alpha-Al2O3, point defect C_O, charge +1, spin 1/2, about C1 symmetry, nucleus: Al with 5 O at 1.87 to 2.02 Å and 1 C at 1.94 Å, 1.94 Å from the atom with the most spin by HSE06 hybrid DFT (remark: this charge is never the stable one; the isotropic part lacks core polarization) → principal ²⁷Al hyperfine coupling of smallest magnitude -34.6 MHz, aluminum-27 A-tensor principal value ranked second by magnitude -35.6 MHz, aluminum-27 A-tensor principal value with the largest magnitude -36.5 MHz